DFT results

Fe2Si [P-3m1], (10-10) surface plane, 10.2 Å film; CHGNet 0.3.0 (machine-learned potential); γ_surf 1.30 J/m²